Calculated properties

Formula; Case; Method; Remark; Most negative segregation energy among the sites, from the most stable site in bulk Cu (negative = attractive) [eV]
P in the core of the Σ13 (320)[001] STGB in FCC Cu; 1.45 solute atoms per nm²; r²SCAN; this method missed its lab check; -0.80